Calculated properties

rev-vdW-DF2//r2SCAN+rVV10 run on methylated a-SiO2 slab modeling SiOCH, bearing 2.8 Si-CH3 groups and 1.4 OH groups per nm², reaction O-H* + MoOF4 → O-MoF4(OH)*, 1.45 nm² cell (remark: r2SCAN+rVV10 missed its lab check on barriers; a higher saddle may lie on the way; an unconfirmed saddle; one patch of a glass that a learned potential made; the slab may have a lower form) finished: activation energy Ea referenced to the adsorbed state = 1.35 eV, ΔETS (vs. separated reactants) = 0.64 eV